reaction Ru(acac)2(CO)* → Ru(acac)(CO)* + acac* on Ru(10-15), acac: acetylacetonate | rev-vdW-DF2 (remark: the barrier may be too low, as DFT didn't follow the whole path) | Ru-O bond length in the transition state (breaking bond) 2.78 Å | ν‡ (magnitude of the imaginary frequency, fixed slab) 58 cm^-1 | net charge on the adsorbate at the saddle point (Bader partitioning) -1.41 e | ΔZPE‡ (forward) -0.01 eV
baddeleyite (ZrO2), Cl_O-Mg_Zr, charge -2, spin 1/2, on the O site with 3 Zr at a mean 2.09 Å, about C1 symmetry, nucleus: O with 4 Zr at 2.12 to 2.29 Å, 2.12 Å from the atom with the most spin | PBEsol on HSE06 geometries | ¹⁷O isotropic hyperfine coupling constant 2.07 MHz | anisotropic ¹⁷O hyperfine coupling constant b (A∥ = a + 2b) -5.49 MHz | quadrupolar coupling constant χ of oxygen-17 -0.29 MHz | local spin population from Voronoi analysis 0.064 electrons
substitutional Ta at the W site in a freestanding 2H-WS2 monolayer under a compressive biaxial strain of 2% | rev-vdW-DF2 | stable charge state at midgap Fermi level -1 e
initial complex formed between SiBr(OH)3 and H2O in the gas phase before protolytic cleavage to Si(OH)4 and HBr, spin multiplicity 1 | r²SCAN-D4//ωB97X-D3(BJ) (remark: not checked against measurements) | relative enthalpy ΔH at 298 K (isolated reactants taken as zero) -29.9 kJ/mol